DFT results

RPBE gives Mo (molybdenum) (Im-3m, no. 229) (under [211] uniaxial tensile stress) (remark: not checked against measurements) an engineering tensile strain at the peak stress of 19.2 %.